| compound | space group | case | functional | result | experiment |
|---|---|---|---|---|---|
| K2CdSnCl6 | R3, #146 | - | PET-OMAD-S (machine-learned potential) | lowest optical phonon at the zone centre (negative if imaginary) 48.52 cm⁻¹ | - |
| In5AlP4Sb2 | Pmm2, #25 | - | DFT-PBEsol | formation energy -0.15 eV per atom | - |
| MgV2S4 | Fd-3m | spins tetrahedral | DFT (LDA) | magnetic moment 0.00 μB per atom | - |
| β-tridymite SiO2 | P63/mmc | +1.5% shear strain between [11-20] and [0001] | hybrid DFT (HSE06) | calculated band gap 7.18 eV | unstrained SiO2 (phase not stated): band gap 9.0 eV (indirect) |